TiHfSiGe [Pmmm] was studied in GGA-PBE, where its density of states N(E) averaged over approximately E<sub>F</sub> ± 0.2 eV equals 0.542 states/eV per atom.
Within GLLB-SC, GeSi<sub>5</sub>C<sub>6</sub> [No. 8] (on the lattice of PbSi5C6) is found to have a computed VBM–CBM gap of 2.52 eV.